Simulation summary

1. diffusion of tantalum along the Σ5 (210)[001] symmetrical tilt grain boundary in body-centered cubic molybdenum: GGA-PBEsol (remark: the same calculation in r2SCAN missed its lab check) migration barrier of the Ta interstitial or interstitialcy (along [001]) 1.38 eV